Mg2BN2Cl (space group C2/c, No. 15) by DFT-r2SCAN => ΔE_f -1.38 eV/atom